At the r2SCAN+rVV10 level, the band of the rock of CH2 bonded to C and N (mixed with the rock of CH3 bonded to C; one mode per cell) at the reacting site after the step (O)2Hf(NEtMe)2* + H2O → (O)2Hf(NEtMe)(OH)* + HNEtMe (earlier: Hf(NEtMe)4 binds at O-H and loses NEtMe as HNEtMe, then the grafted group loses NEtMe as HNEtMe to another O-H) on a-SiO2 (4.1 OH/nm²) (1.5 nm² cell) (remark: such values missed their lab check in r2SCAN+rVV10; one small patch, and a learned potential made the glass; the product may have lower forms) shows a wave number (harmonic) of 805 cm^-1 and a harmonic frequency with H replaced by D of 594 cm^-1.